Calculated properties

formula; case; functional; remark; result
m-hafnium oxide; C-Cu pair (C_O–Cuᵢ); HSE06 hybrid DFT; a level of C_O–Cu_i may be missing; "complex binding energy (C_O′ + Cuᵢ• → (C_O–Cuᵢ)×, energy released on pairing) 1.72 eV; complex binding energy (C_O′′ + Cuᵢ• → (C_O–Cuᵢ)′, energy released on pairing) 1.80 eV"
low quartz (silica); Hf-vacancy pair (Hf_Si–V_O); HSE06 hybrid DFT; Hf_Si–v_O(+2) may not be converged; complex binding energy (E_F at the VBM, energy released on pairing) 1.61 eV